{"formula": "tellurobismuthite (bismuth(III) telluride)", "case": "substitutional titanium on the bismuth site", "xc": "DD-RSH-CAM", "dNN(Ti–Te) at q = 0 [Å]": 2.88, "distance of the Ti atom from the lattice site, charge 0 [Å]": 0.25, "dNN(Ti–Te) at q = -1 [Å]": 2.98, "distance of the Ti atom from the lattice site, charge -1 [Å]": 0.19}